When BrCs6H4I (#12) is calculated with r2SCAN, the mean interatomic distance between bromine and its 6 nearest neighbouring atoms is 3.625 Å and the mean interatomic distance between iodine and its 6 nearest neighbouring atoms is 3.748 Å.